Compound  Symmetry  Theory  Remark  Result
monoclinic Al3InP2SbAs  #8  HSE06  -  shortest As–X distance (X in the first shell) 2.447 Å; maximum first-shell bond length around arsenic 2.484 Å
Fr2AsOF5  I4mm  HSE06  doubtful: two programs disagree under PBEsol  shortest As–X distance (X in the first shell) 1.655 Å
La3Y3P2As4  C2  r2SCAN  -  shortest As–X distance (X in the first shell) 2.931 Å; maximum first-shell bond length around arsenic 3.057 Å
AsSe2  C2/m  HSE06+D3  -  shortest As–X distance (X in the first shell) 2.366 Å; maximum first-shell bond length around arsenic 2.730 Å
BaSbAs2  C2/m  r2SCAN  -  shortest As–X distance (X in the first shell) 2.470 Å; maximum first-shell bond length around arsenic 2.646 Å
monoclinic AlGa3N2As2  #6  r2SCAN  -  shortest As–X distance (X in the first shell) 2.366 Å; maximum first-shell bond length around arsenic 2.449 Å
monoclinic In4NP2As  #6  r2SCAN  -  shortest As–X distance (X in the first shell) 2.609 Å; maximum first-shell bond length around arsenic 2.683 Å